Simulation summary

## Ti₅CN₄ (R-3m, #166), (10-110) surface
DFT (r2SCAN) results
remark: on (1 0 −1 10), O next to Ti, H to N
energy of H2O's fragments side by side in r2SCAN: -0.48 eV

## Hf₂CoIn (C2/m, #12), (001) surface
DFT (r2SCAN) results
remark: on the Hf side of (001), O next to Hf, H to Co and Hf
energy of H2O's fragments side by side in r2SCAN: -3.58 eV